Calculated properties

compound	space group	case	method	remark	magnetic moment [μB per atom]	experiment
Sc₂MnNi₃	P6₃/mmc, No. 194	-	LDA	-	0.4	-
CoFe₃Ni₈	Fmmm, No. 69	-	HSE06	-	1.4	-
UPt₃	P6₃/mmc, No. 194	-	MVS	-	0.5	-
half-Heusler HoNiBi	-	-	PBEsol+U	-	1.2	-
Rh₃NiGa₂	P-3m1, No. 164	(11-20) slab, thickness t = 4.2 Å	r2SCAN	-	0.3	-
Co₄Pt₅Ni₄	I4/m, No. 87	(100) slab, thickness t = 9.4 Å	r2SCAN	-	1.1	-
Cs₂Rh₂NiS₄	Fmmm, No. 69	-	LDA	-	0.0	-
V₄Fe₅Al	P4/mmm, No. 123	(110) slab, thickness t = 4.0 Å	r2SCAN	doubtful	0.3	-
Ta4TiVO12	Cm	-	vdW-DF2	-	0.2	-
Mn₂HfWO₈	Cmmm, No. 65	-	HSE06	not the ground state	0.7	-
VRh₂Ga	I4/mmm, No. 139	-	SOGGA	-	0.1	-
FeSn4	P4/mcc	(101) surface, 8.5 Å film	r2SCAN	-	0.4	-
CaFe₂SiP	I4mm, No. 107	(100) slab, thickness t = 7.7 Å	r2SCAN	-	0.6	-
Pr₂Fe₂O₃Se₂	I4/mmm, No. 139	-	r2SCAN	-	1.3	-
TaCrGe	P-62m, No. 189	(10-10) slab, thickness t = 5.8 Å	r2SCAN	-	0.6	-
LaMn3Ge2	P63/mmc	(10-10) surface, 10.5 Å film	r2SCAN	doubtful: the cell isn't fully relaxed	1.9	-
PuBr3-type neodymium bromide	-	two-dimensional (2D) nanosheet, 2 layers thick	r2SCAN+D3(BJ)	-	0.8	-
MnCo₂PdNi₄	P-4m2, No. 115	-	PBEsol	-	1.1	-
Mn2Rh3Ge	P-3m1	(11-20) surface, 8.5 Å film	HSE06	-	1.6	-
CuNb₂O₆ (copper niobate)	P-1, No. 2	-	PBEsol+U	not the ground state	0.1	-
Ni3Fe	P4/nmm	-	SOGGA	-	1.1	Fe0.25Ni0.75 (Pm-3m): saturation moment per atom 1.22 μB (single crystal, 300 K, atomically ordered, volume magnetization)
MnIr₃	Pm-3m, No. 221	-	BEEF-vdW	-	0.5	-
CrMn₂Ni	P4/mmm, No. 123	(110) slab, thickness t = 6.1 Å	r2SCAN	doubtful	1.1	-
Co₃NiAg₂Al₁₅	Cm, No. 8	-	PBEsol	-	0.1	-